First-principles data

We ran DFT (PBEsol) on a neutral vacant Si site (next to 2 Mo, 5 Si and 3 W) in orthorhombic WMo₂Si₆ (space group C222) (supercell size: 36 atoms) and found that its theoretical gap between filled and empty levels is 0.000 eV.

We ran revPBE on Pb substituting for In in In2AlGaAs3Sb (space group Pmm2) (1 in 8) and found that its theoretical gap between filled and empty levels is 0.000 eV.

When monoclinic ordered InAs₀.₆Sb₀.₄ (space group Cm) is calculated with PBEsol+D3(BJ), the theoretical gap between filled and empty levels is 0.000 eV.

When P at the O position (site 3 of 5) in coesite (SiO₂) (1 out of 16) is calculated with PBE0@PBE, the theoretical gap between filled and empty levels is 3.021 eV, the net spin moment of the cell is 1 μB and the largest spin moment on one atom is 0.328 μB.

When Pb at the Al position in tetragonal ordered Ga₀.₇₅Al₀.₂₅Sb₀.₅As₀.₅ (space group P4̄m2) (1 out of 4) is calculated with DFT (PBEsol), the theoretical gap between filled and empty levels is 0.000 eV.

We ran DFT (r2SCAN) on Sn substituting for Sb (site 4 of 4) in Ga3Al3As2Sb4 (space group Cm) (12.5% Sn) and found that its theoretical gap between filled and empty levels is 0.000 eV.

When Pb at the In position in orthorhombic ordered In₀.₅Ga₀.₅As₀.₇₅Sb₀.₂₅ (space group Amm2) (Pb doping level: 25%) is calculated with PBE+D3(BJ), the theoretical gap between filled and empty levels is 0.000 eV.

When Ca at the Na position (site 2 of 2) in orthorhombic NaS (space group Cmcm) (doped with 25% calcium and biaxially strained by +1.5% in the (112̄0) plane) is calculated with r2SCANh, the theoretical gap between filled and empty levels is 0.991 eV, the net spin moment of the cell is 0.997 μB and the largest spin moment on one atom is 0.300 μB.

When neutral Te on the In site in trigonal ordered In₀.₂₅Ga₀.₇₅Te₀.₂₅Se₀.₇₅ (space group P3m1) (32-atom supercell, -0.75% in-plane biaxial strain, (0001)-oriented in the ordered crystal's frame) is calculated with DFT (LDA), the theoretical gap between filled and empty levels is 0.000 eV.

When B at the C position in orthorhombic LiC (space group Immm) (-1.5% biaxial strain in the (100) plane, 1/16 doping) is calculated with HSE06@PBE, the theoretical gap between filled and empty levels is 1.807 eV, the net spin moment of the cell is 1 μB and the largest spin moment on one atom is 0.138 μB.

We ran rev-vdW-DF2 on a free-standing 2D crystal of GeBiSbSe₄ and found that its theoretical gap between filled and empty levels is 0.000 eV.

We ran mBJ on Cd at the Al position (site 3 of 4) in orthorhombic ordered Sc₀.₂₅Ga₀.₂₅Al₀.₅N (space group Pmm2) (Cd doping level: 25%) and found that its theoretical gap between filled and empty levels is 0.000 eV.

We ran DFT (LDA) on P at the S position (site 3 of 4) in orthorhombic Pb₅Sn₂S₄Se₃ (space group Imm2) (P doping level: 25%) and found that its theoretical gap between filled and empty levels is 0.000 eV.

When a neutral vacant C site (2-fold site) in rhombohedral B₄C (supercell size: 30 atoms) is calculated with HSE06@PBE, the theoretical gap between filled and empty levels is 1.219 eV.

We ran DFT (LDA) on rhombohedral AgBiSe₂ and found that its theoretical gap between filled and empty levels is 0.000 eV.

We ran DFT (LDA) on Cd substituting for Ga in InGaAlAs3 (space group P3m1) (1 in 4) and found that its theoretical gap between filled and empty levels is 0.000 eV.